Computed values

r2SCAN ΔSCF run on amorphous indium gallium zinc oxide with an atomic ratio of In:Ga:Zn = 3:1:1, metal atom (of those within 4 Å) whose 1s level changes most at interstitial H (charge +1) (remark: not checked against measurements; a learned potential made the glass; without the cell's charged background, about 0.2 eV higher per unit of positive charge; some sites aren't minima in HSE06; some sites include a lasting rearrangement of the glass) finished: average In 3d chemical shift at 22 indium sites from the mean indium binding energy in the defect-free film = 0.22 eV, In 3d XPS binding-energy shift from the element's average in the defect-free film (lowest of 22 sites occupied by In) = -0.37 eV, In 3d core-level binding energy shift relative to the In average in the defect-free film (maximum over 22 sites where the atom is In) = 0.68 eV, mean In 3d core-level binding-energy shift over the 8 sites bonded to 5 O (relative to the In mean in the defect-free film) = 0.36 eV, mean In 3d core-level binding-energy shift over the 13 sites bonded to 6 O (relative to the In mean in the defect-free film) = 0.12 eV